formula  space group  system  method  remark  result
ZrNb$_{2}$CN$_{2}$  P$\bar{3}$m1, #164  (10$\bar{1}$0)-oriented surface, 8.2 Å film  PBEsol  -  DOS near E$_{F}$ (about ±0.2 eV) 0.361 states/eV per atom
SrAgZnSi$_{2}$  I$\bar{4}$m2, #119  (100)-oriented surface, 8.5 Å film  BLYP  -  DOS near E$_{F}$ (about ±0.2 eV) 0.371 states/eV per atom
Fe$_{5}$Si  P4/mmm, #123  -  HSE06  -  DOS near E$_{F}$ (about ±0.2 eV) 0.347 states/eV per atom; spin polarization P close to the Fermi level -35.31 %; max. atomic spin moment m$_{s}$ 3.034 μ_B
BaMg$_{3}$  Fm$\bar{3}$m, #225  (110)-oriented surface, 16.5 Å film  LDA  -  DOS near E$_{F}$ (about ±0.2 eV) 0.811 states/eV per atom
Hf$_{6}$CoPd$_{2}$  Amm2, #38  -  HSE06  -  DOS near E$_{F}$ (about ±0.2 eV) 0.798 states/eV per atom
MnAuAg  I4mm, #107  (110)-oriented surface, 7.1 Å film  HSEsol  -  DOS near E$_{F}$ (about ±0.2 eV) 0.319 states/eV per atom; spin polarization P close to the Fermi level -3.40 %; max. atomic spin moment m$_{s}$ 4.595 μ_B
TaW$_{4}$Mo$_{5}$  P4/mmm, #123  -  PBEsol  doubtful  DOS near E$_{F}$ (about ±0.2 eV) 0.580 states/eV per atom
MgSc$_{3}$In$_{2}$  P4/mmm, #123  (110)-oriented surface, 10.0 Å film  r2SCAN  -  DOS near E$_{F}$ (about ±0.2 eV) 0.941 states/eV per atom
V$_{2}$Sn  I4/mmm, #139  (110)-oriented surface, 9.1 Å film  PBEsol  -  DOS near E$_{F}$ (about ±0.2 eV) 1.203 states/eV per atom
Au$_{2}$SnBi  Pmmn, #59  (100)-oriented surface, 4.4 Å film  BLYP  -  DOS near E$_{F}$ (about ±0.2 eV) 0.431 states/eV per atom
Au$_{9}$Sn  C2/m, #12  (010)-oriented surface, 6.2 Å film  r2SCAN  -  DOS near E$_{F}$ (about ±0.2 eV) 0.329 states/eV per atom
Ti$_{2}$TaMo$_{6}$  C2/m, #12  (010)-oriented surface, 6.6 Å film  HSE06  -  DOS near E$_{F}$ (about ±0.2 eV) 0.846 states/eV per atom
Pd$_{2}$AuZn  -  thin (110)-oriented layer, about 9 Å thick, with Cu for the outermost Au  r2SCAN  -  DOS near E$_{F}$ (about ±0.2 eV) 0.247 states/eV per atom
Sc$_{2}$Pd$_{2}$Ga  Immm, #71  (100)-oriented surface, 6.4 Å film  AM05  -  DOS near E$_{F}$ (about ±0.2 eV) 0.827 states/eV per atom
Ni$_{3}$Sb$_{2}$As$_{2}$  P2$_{1}$/c, #14  (010)-oriented surface, 6.4 Å film  r2SCAN+rVV10  -  DOS near E$_{F}$ (about ±0.2 eV) 0.942 states/eV per atom
PdAuNiSn$_{2}$  P3m1, #156  (11$\bar{2}$0)-oriented surface, 8.7 Å film  PBEsol  -  DOS near E$_{F}$ (about ±0.2 eV) 0.510 states/eV per atom
GdLa$_{2}$O$_{3}$  -  thin (10$\bar{1}$0)-oriented layer, about 9 Å thick (on the ordered crystal's own axes), with Lu for the outermost La  PBEsol  -  DOS near E$_{F}$ (about ±0.2 eV) 0.411 states/eV per atom; spin polarization P close to the Fermi level -21.49 %; max. atomic spin moment m$_{s}$ 6.732 μ_B
MnFe$_{2}$PtNi$_{2}$  P4mm, #99  (110)-oriented surface, 7.4 Å film  HISS  not the ground state; doubtful: the cells may be in different spin or electronic states, so their differences needn't come from the stated change  DOS near E$_{F}$ (about ±0.2 eV) 0.199 states/eV per atom; spin polarization P close to the Fermi level 2.90 %; max. atomic spin moment m$_{s}$ 4.450 μ_B
WPt$_{5}$  Cmmm, #65  -  HISS  -  DOS near E$_{F}$ (about ±0.2 eV) 0.556 states/eV per atom
BaIr2Sn2  Fddd  (010) surface, 8.6 Å film  HSE06  -  DOS near E$_{F}$ (about ±0.2 eV) 0.408 states/eV per atom
B2 PtAl  Pm-3m  (110) surface, 4.3 Å film  r2SCAN  -  DOS near E$_{F}$ (about ±0.2 eV) 0.549 states/eV per atom
TiNbSi$_{4}$  C2/m, #12  (100)-oriented surface, 20.4 Å film  HSE12s  -  DOS near E$_{F}$ (about ±0.2 eV) 0.410 states/eV per atom
YbZnPb  P63mc  (10-10) surface, 4.1 Å film  r2SCAN  doubtful  DOS near E$_{F}$ (about ±0.2 eV) 1.580 states/eV per atom
RhNi$_{4}$Al$_{5}$  P4/mmm, #123  (101)-oriented surface, 8.5 Å film  HSE06  -  DOS near E$_{F}$ (about ±0.2 eV) 0.267 states/eV per atom